Computed values

When a neutral vacant O site (site 1 of 6) in ordered Hf0.75Zr0.25O2 (Amm2) (24-atom cell, μi = μi(pure element)) is calculated with GGA-PBEsol, the formation energy is 6.16 eV.